Task: estimate the a collision-limit estimate on r2SCAN-D4//PBE0-D3(BJ) with Lindemann falloff result for the gas-phase reaction BH2I → BH2 + I (remark: not checked against measurements).
Answer: log10 of an upper bound on the rate constant in s⁻¹ at 300 °C, in 100 Pa of N$_2$ -20.3

Q: What does harmonic transition-state theory on r2SCAN+rVV10//rev-vdW-DF2 give for RhO(CH$_2$CHCHCH$_2$)(a) → Rh(CH$_2$CHCHCH$_2$)(a) + O(a) on the Rh(111) facet (remark: the same calculation in rev-vdW-DF2 missed its lab check on barriers; the saddle has no imaginary mode on a rigid slab; DFT didn't follow the whole path; the slab's lower magnetic state isn't used)?
A: The log10(k$_1$/s⁻¹), forward step, T = 200 °C is 12.3, the log10(k$_1$/s⁻¹), forward step, T = 300 °C is 12.4, the log10(k$_1$/s⁻¹), forward step, T = 400 °C is 12.4 and the log10 of the reverse reaction rate per site in s⁻¹ at unit coverages and 300 °C is 10.9.

Task: estimate the optB88-vdW//rev-vdW-DF2 result for Al(CH$_3$)$_3$* dissociation to Al(CH$_3$)$_2$* + CH$_3$* on the Al termination of θ-CuAl$_2$(001) at a precoverage of 21.9 Cu atoms nm⁻² (supercell area of 1.46 nm²) (remark: the same calculation in rev-vdW-DF2 missed its lab check on clean surfaces' barriers; the surface itself rearranges; the layer rearranges into a lower form than its reference; an adsorbed state may be short-lived; the layer has a lower arrangement that the search missed; the barrier may be too high, as the path starts above the reactants' lowest state; counts from the reactant's rearranged layer; the top may be too high, as its layer is in a higher form than the reactant's; the layer is metastable; the products may have a lower form, or attract; the top lies below the separated reactants or products).
Answer: reverse E$_a$ relative to isolated adsorbed products -0.19 eV

Task: estimate the r2SCAN result for an O atom (bonded to 2 In and 1 Zn; 3.39 Å from the defect) at interstitial H (charge -1; as H on metal; nearest metals In at 1.8 Å, In at 1.9 Å, Zn at 2.8 Å, Zn at 3.0 Å and Zn at 3.3 Å) in amorphous InGaZnO4 of low density (5.24 g/cm³) (remark: such values missed their lab check; a learned potential made the glass; usually not the lowest form at this charge; includes a lasting rearrangement of the glass).
Answer: ¹⁷O NMR quadrupolar coupling parameter C_Q 4.95 MHz and quadrupolar asymmetry parameter η$_Q$ 0.56